DFT results

CaPtGe2 (No. 71)
functional: r²SCAN
interband ε_2 at 0.5 eV: 33
interband ε_2 at 0.75 eV: 20
interband ε_2 at 1 eV: 27
interband ε_2 at 1.25 eV: 27
interband ε_2 at 1.5 eV: 24
interband ε_2 at 2 eV: 16